Calculated properties

We ran HSE06 on r2SCAN geometries on an H atom (of a hydroxyl; nearest O at 0.969 and 2.12 Å; its O has Zn at 1.98 Å (which has 4 O), In at 2.23 Å (6 O), In at 2.27 Å (6 O)) at an O vacancy holding two H (charge +2; as one H on metal and a hydroxyl; the missing O was bonded to 3 In and 1 Zn; nearest metals In at 2.1 Å, In at 2.1 Å, In at 2.6 Å, Zn at 2.9 Å and In at 3.2 Å) in amorphous InZnO_x (In/Zn = 2/1) (remark: such values missed their lab check, which had only other elements; a learned potential made the glass) and found that its ²H quadrupole coupling C_Q (eQV_zz/h) is 0.292 MHz and its quadrupolar asymmetry is 0.04.
We ran HSE06 on r2SCAN geometries on an H atom (neighbours Zn at 1.62 Å (which has 3 O), In at 1.91 Å (4 O); nearest O at 2.45 and 2.58 Å) at an O vacancy with one H 4.0 Å away (charge -1; as H on metal; the missing O was bonded to 1 In, 1 Ga and 1 Zn; the metals nearest to the vacant site are Ga at 1.4 Å, In at 1.7 Å, Zn at 2.2 Å, Zn at 3.3 Å and In at 3.5 Å) in amorphous InGaZnO4 (remark: such values missed their lab check, which had only other elements; a learned potential made the glass; metals trap two of the electrons, and in HSE06 such forms are almost never as stable as charge +1) and found that its ²H quadrupole coupling C_Q (eQV_zz/h) is 0.096 MHz and its quadrupolar asymmetry is 0.03.
We ran LAK on r2SCAN geometries on an H atom (of a hydroxyl; nearest O at 0.967 and 2.62 Å; its O has Ga at 2.05 Å (which has 3 O), Zn at 2.08 Å (4 O), Ga at 2.15 Å (5 O)) at interstitial H (charge -1; as a hydroxyl; nearest metals Ga at 2.5 Å, Ga at 2.6 Å, Zn at 2.6 Å, Zn at 2.9 Å and Zn at 3.4 Å) in amorphous GaZnO_x (Ga/Zn = 1/1) (remark: such values missed their lab check, which had only other elements; a learned potential made the glass; metals trap two of the electrons; includes a lasting rearrangement of the glass) and found that its ²H quadrupole coupling C_Q (eQV_zz/h) is 0.297 MHz and its quadrupolar asymmetry is 0.04.
When an H atom (neighbours Zn at 1.60 Å (which has 3 O), In at 2.19 Å (6 O); nearest O at 2.52 and 2.61 Å) at interstitial H (charge -1; as H on metal; nearest metals Zn at 1.6 Å, In at 2.2 Å, Zn at 2.4 Å, In at 3.1 Å and Zn at 3.1 Å) in amorphous In-Zn oxide (In:Zn = 1:2) is calculated with r2SCAN meta-GGA (remark: such values missed their lab check, which had only other elements; a learned potential made the glass; usually not the lowest form at this charge), the ²H quadrupole coupling C_Q (eQV_zz/h) is 0.069 MHz and the quadrupolar asymmetry is 0.02.